Calculated properties

At the PET-MAD-S 1.6 (machine-learned potential) level, Be3Zn3Si5GeAs12 (P1) shows a volume per atom of 20.4 A^3/atom.

According to PBEsol, the (11-20) surface of ScInO (R-3m) (10.3 Å film) has a specific surface energy of 0.95 J/m².

According to PBEsol, SrIrGaO6 (P312) has a min. optical phonon freq. at Γ (imag. as negative) of 116.6 cm^-1.

According to HISS, a sheet of Ac1 O1 Sb1 Se2 (P4/nmm, #129) (1L) has a calculated band gap Eg of 0.48 eV.

According to HSE06+D3, a sheet of ordered Hf0.5Ti0.5S2 (C2/m, #12) (4L) has an ionization potential (IP) of 6.61 eV.

At the HSE06 level, the (1 1 0) surface plane of Co8 Ta1 (I4/mmm, #139) (10.6 Å slab) shows a calculated band gap Eg of 0.00 eV.

According to HLE17, the point defect Se(As)[0] in As1 Fr1 Se3 (P2_1, #4) (supercell size: 30 atoms) (remark: doubtful) has a calculated largest eigenvalue gap in the neighborhood of the Fermi level of 0.614 eV.

At the PBEsol+D3(BJ)-ATM level, the point defect In(Sb) (8-fold site) in Au1 Sb2 U1 (P4/nmm, #129) (1/16 substitution) shows a DOS near EF (about ±0.4 eV) of 1.684 states/eV per atom, a spin polarization P close to the Fermi level of 1.35 %, a net spin magnetization integrated over the cell of 0.538 Bohr magnetons and a largest local spin magnetic moment μ_spin of 2.153 Bohr magnetons.

At the HSE06 level, the point defect Al(Sn) (site 6 of 8) in Au5 Cu3 Sn8 (P3m1, #156) (1/24 substitution) shows a substitutional energy of -0.06 eV.

According to r2SCAN, the (10-10) surface plane of C2 Mo1 Ti1 (R-3m, #166) (5.3 Å slab) has a specific surface energy of 3.24 J/m².

At the r2SCAN level, the point defect V(As)[0] (site 3 of 4) in Al1 As3 Ga2 (R3, #146) (48 atoms per supercell, pure elements as reference) shows an E_form of 3.88 eV.

According to r2SCAN+rVV10, the point defect Pt(Ga)[0] (site 2 of 3) in Ga4 Pt1 Rh3 Sr2 (P-4m2, #115) (30 atoms per supercell, pure elements as reference) has an E_form of 0.87 eV.